{"compound": "TaHfSe4", "space_group": "No. 187", "system": "substitutional Br impurity at the Se site (BrSe) (next to 3 Hf), 1 in every 16 substituted", "method": "PBE+D3(BJ)", "mean density of states in a window of roughly ±0.4 eV centred on EF [states/eV per atom]": 0.547}
{"compound": "CdSnS3", "space_group": "No. 155", "system": "substitutional Sb impurity at the Sn site (SbSn), 1 in every 6 substituted", "method": "GGA-PBE", "mean density of states in a window of roughly ±0.4 eV centred on EF [states/eV per atom]": 0.103}
{"compound": "ZrTaC2", "space_group": "No. 123", "system": "neutral Zr vacancy (VZr), 32 atoms/cell", "method": "GGA-PBE", "mean density of states in a window of roughly ±0.4 eV centred on EF [states/eV per atom]": 0.269}
{"compound": "NbW3Se2S2Te4", "space_group": "Pm", "method": "SCAN", "remark": "doubtful: the average over energy may be far from the value at the Fermi level itself, and can even change the other way", "mean density of states in a window of roughly ±0.4 eV centred on EF [states/eV per atom]": 0.301}
{"compound": "Na2H", "space_group": "No. 164", "system": "neutral H vacancy (VH), 27 atoms/cell", "method": "r2SCAN meta-GGA", "mean density of states in a window of roughly ±0.4 eV centred on EF [states/eV per atom]": 0.186}
{"compound": "ordered Sn0.125Ge0.625Si0.25", "space_group": "No. 156", "method": "GFN1-xTB (tight binding)", "mean density of states in a window of roughly ±0.4 eV centred on EF [states/eV per atom]": 0.105}
{"compound": "TaNi2", "space_group": "I4/mmm", "system": "Ti substituting for Ta, 20% Ti", "method": "PBE+SOC", "mean density of states in a window of roughly ±0.4 eV centred on EF [states/eV per atom]": 0.487}
{"compound": "Ta2C", "space_group": "No. 162", "method": "DFT-LDA", "mean density of states in a window of roughly ±0.4 eV centred on EF [states/eV per atom]": 0.383}
{"compound": "W2NiCuAl4", "space_group": "P4/mmm", "system": "neutral Ni vacancy, 32-atom cell", "method": "GGA-PBEsol", "mean density of states in a window of roughly ±0.4 eV centred on EF [states/eV per atom]": 0.749}
{"compound": "Ru2B3", "space_group": "No. 194", "system": "neutral Ru vacancy (VRu), 40 atoms/cell", "method": "r2SCAN meta-GGA", "mean density of states in a window of roughly ±0.4 eV centred on EF [states/eV per atom]": 0.196}
{"compound": "osbornite (TiN)", "method": "GGA-PBEsol", "mean density of states in a window of roughly ±0.4 eV centred on EF [states/eV per atom]": 0.415}
{"compound": "CuGaO2", "system": "F substituting for O (site 3 of 4) in a sheet, 6.25% F", "method": "GGA-PBEsol", "mean density of states in a window of roughly ±0.4 eV centred on EF [states/eV per atom]": 0.240}
{"compound": "CrMoN2", "space_group": "No. 156", "method": "vdW-DF", "remark": "doubtful", "mean density of states in a window of roughly ±0.4 eV centred on EF [states/eV per atom]": 0.629}
{"compound": "CoP", "space_group": "No. 62", "method": "LAK", "mean density of states in a window of roughly ±0.4 eV centred on EF [states/eV per atom]": 0.440}
{"compound": "Sn4S5Te2Se", "space_group": "No. 8", "system": "substitutional I impurity at the Te site (ITe), 25% I doping", "method": "r2SCAN meta-GGA", "mean density of states in a window of roughly ±0.4 eV centred on EF [states/eV per atom]": 0.151}
{"compound": "HfCoGa", "space_group": "No. 189", "method": "revPBE", "mean density of states in a window of roughly ±0.4 eV centred on EF [states/eV per atom]": 0.667}
{"compound": "RuO2", "space_group": "P42/mnm", "system": "Nb substituting for Ru, 1 in 8", "method": "r2SCAN meta-GGA", "mean density of states in a window of roughly ±0.4 eV centred on EF [states/eV per atom]": 0.586}
{"compound": "NbWSe4", "system": "substitutional Bi impurity at the Nb site (BiNb) in a sheet, 16.7% Bi doping", "method": "GGA-PBEsol", "mean density of states in a window of roughly ±0.4 eV centred on EF [states/eV per atom]": 0.426}
{"compound": "theta-CuGa2", "system": "neutral Ga vacancy (VGa), 24 atoms/cell", "method": "DFT-LDA", "mean density of states in a window of roughly ±0.4 eV centred on EF [states/eV per atom]": 0.300}
{"compound": "Co3NiSi8", "space_group": "Pm-3m", "system": "Ag substituting for Ni, 1 in 4", "method": "DFT-LDA", "mean density of states in a window of roughly ±0.4 eV centred on EF [states/eV per atom]": 0.281}
{"compound": "ordered W0.125Mo0.875N", "space_group": "No. 25", "system": "substitutional Sn impurity at the Mo site (SnMo) (site 3 of 5), 1 in every 14 substituted", "method": "r2SCAN meta-GGA", "mean density of states in a window of roughly ±0.4 eV centred on EF [states/eV per atom]": 0.374}
{"compound": "CoAu", "space_group": "No. 123", "method": "GGA-PBEsol", "mean density of states in a window of roughly ±0.4 eV centred on EF [states/eV per atom]": 1.297, "spin polarisation near the Fermi level [%]": -77.44, "highest spin moment of any atom [μ_B]": 1.702, "Drude plasma energy ħω_p averaged over directions [eV]": 6.632, "ħω_p,ab [eV]": 6.658, "Drude plasma frequency for light polarized along c [eV]": 6.580}
{"compound": "HfSTe", "space_group": "No. 156", "method": "optB88-vdW", "mean density of states in a window of roughly ±0.4 eV centred on EF [states/eV per atom]": 0.198}
{"compound": "ordered Sn0.4Si0.1Ge0.5", "space_group": "No. 44", "method": "PBE+D3(BJ)", "mean density of states in a window of roughly ±0.4 eV centred on EF [states/eV per atom]": 0.104}